Computed values

L12 Mn3Sb (Pm-3m)
functional: r2SCAN
largest atomic moment: 4.00 μB
magnetisation: 0.57 T
size of the spin polarisation at Fermi level: 49 %
lead of parallel spins over the best other order: -119 meV per magnetic atom

Mn₃Al₂Si₄ (#5)
functional: r2SCAN
remark: the magnetic order is undecided
largest atomic moment: 1.23 μB
magnetisation: 0.10 T
size of the spin polarisation at Fermi level: 63 %

Sm₆TaO₁₂ (#148)
functional: r2SCAN
remark: 4f moments left out
largest atomic moment: 0.42 μB

KLiV₂Si₄O₁₂ (#12)
functional: r2SCAN+U
largest atomic moment: 1.46 μB
magnetisation: 0.00 T
lead of parallel spins over the best other order: -25 meV per magnetic atom